Computed values

At the SCAN+rVV10 level, Ca5Ag2Al (Fmmm, orthorhombic) shows a density of states within about 0.4 eV of the Fermi energy of 0.627 states/eV per atom.
According to PBEsol, a neutral Sn-on-Au antisite (Sn_Au) in Co2AuSn (Pmmm, orthorhombic) (32-atom supercell at +1% (100) epitaxial strain, {110} in tetragonal indexing) has a density of states within about 0.4 eV of the Fermi energy of 1.058 states/eV per atom, a spin polarisation in the vicinity of the Fermi level of -32.29 %, a total spin magnetic moment of the cell of 6.51 μB and a largest atomic spin magnetic moment of 0.539 μB.
According to HSE06, Au substituting for Ta (12-fold site) in Ta3B2 (P4/mbm) (1 in 18) has a density of states within about 0.4 eV of the Fermi energy of 0.217 states/eV per atom.
According to r2SCAN, Mn3CoNi4Al8 (I4/mmm, tetragonal) (remark: doubtful) has a density of states within about 0.4 eV of the Fermi energy of 0.450 states/eV per atom, a spin polarisation in the vicinity of the Fermi level of -10.01 %, an isotropic shear modulus μ (Hill approximation) of 68.90 GPa, a Hill-averaged Young's modulus of 173.3 GPa, a frequency of the highest optical mode at Γ in the computed cell of 393.4 1/cm and a largest atomic spin magnetic moment of 2.971 μB.
At the PBEsol level, a substitutional Bi impurity at the Fe site (Bi_Fe) in FeIr3 (Pm-3m, cubic) (1 in every 8 substituted) shows a density of states within about 0.4 eV of the Fermi energy of 1.157 states/eV per atom, a spin polarisation in the vicinity of the Fermi level of 20.34 %, a total spin magnetic moment of the cell of 20.1 μB and a largest atomic spin magnetic moment of 2.654 μB.
According to BLYP, a neutral Fe-on-Pt antisite (Fe_Pt) in Fe3Pt (Pm-3n, cubic) (cell size N_atoms = 32) has a density of states within about 0.4 eV of the Fermi energy of 0.752 states/eV per atom, a spin polarisation in the vicinity of the Fermi level of -55.97 %, a total spin magnetic moment of the cell of 71.44 μB and a largest atomic spin magnetic moment of 2.785 μB.
According to r2SCAN, Y8GaP3Se4 (R-3m, rhombohedral) has a density of states within about 0.4 eV of the Fermi energy of 0.270 states/eV per atom.
According to BEEF-vdW, the neutral Fe vacancy (V_Fe) in Zr4FeCo (I422, tetragonal) (cell size N_atoms = 24) has a density of states within about 0.4 eV of the Fermi energy of 1.214 states/eV per atom.
At the r²SCAN+D3(BJ)+SOC level, Ti2Au2AlIn (Amm2, orthorhombic) (remark: doubtful: the average over energy may be far from the value at the Fermi level itself, and can even change the other way) shows a density of states within about 0.4 eV of the Fermi energy of 0.770 states/eV per atom.
At the HISS level, a substitutional Ni impurity at the Ru site (Ni_Ru) in RuPd7 (Fm-3m, cubic) (1 in every 4 substituted) shows a density of states within about 0.4 eV of the Fermi energy of 0.980 states/eV per atom.
At the PBEsol level, V3Si5Ge (C2) shows a density of states within about 0.4 eV of the Fermi energy of 0.480 states/eV per atom and an E_mix (ref. VSi2 and VGe2, both P6422) of 15.14 meV per atom.
According to HISS, a neutral Zr-on-vanadium antisite (Zr_V) in Zr2V3W (R-3m, rhombohedral) (cell size N_atoms = 24) has a density of states within about 0.4 eV of the Fermi energy of 1.082 states/eV per atom.